Calculated properties

We ran PET-MAD (on structures that it relaxed, not DFT) on the (001) surface of ThZrAs [I4/mmm] and found that its energy barrier for dissociating gaseous NH₃ on the surface from a machine learning force field (MLFF), with structures optimised by the same model is 0.00 eV and its energy barrier for NH₃(ads) dissociation from a machine learning force field (MLFF), with structures optimised by the same model is 0.75 eV.